Calculated properties

Within r2SCAN+rVV10, the reaction PH3(g) → PH2* + H* (dissociative adsorption) at the two atoms of the upper terrace's last dimer (bare Si and bare Si) on otherwise H-terminated Si(001)-(2×1) with rebonded SB steps (4.73 nm² surface cell) is found to have a ZPE correction to the activation barrier, relative to the adsorbed state of -0.10 eV, a zero-point energy correction to the transition-state energy relative to the separated reactants of 0.00 eV, a change in zero-point energy on adsorption, before reaction of 0.10 eV and a difference in zero-point energy between the product and the separated reactants (product minus reactants) of 0.05 eV. Within r2SCAN+rVV10, the reaction O-Si(nPr)Cl2* + H2O + H2O → O-Si(nPr)Cl(OH)* + HCl + H2O (co-reactant's ligand exchange; following O-H* + Si(nPr)Cl3 → O-Si(nPr)Cl2* + HCl; the grafted Si is bonded to one O of the surface) on hydroxylated α-cristobalite SiO2(101) with 4.9 single silanols per nm² (1.63 nm² surface cell) is found to have a ZPE correction to the activation barrier, relative to the adsorbed state of -0.05 eV, a zero-point energy correction to the transition-state energy relative to the separated reactants of 0.20 eV, a zero-point correction to the co-adsorption energy of both molecules before reaction of 0.24 eV and a zero-point correction to ΔE_rxn, from the separated reactants to the separated products of -0.04 eV.